| Compound | Symmetry | Method | Result |
|---|---|---|---|
| MoRuSi | #62 | r²SCAN | V/N 14 Å^3/atom |
| Ag5SbS4 | #36 | r²SCAN | total magnetic moment per atom 0.0 μB per atom |
| Sr2BiNbO6 | R3 | r²SCAN | theoretical minimum vertical gap between the valence and conduction bands 3.07 eV |
| LiSbS2 | P21/m | r²SCAN | E_form -0.7 eV atom⁻¹ |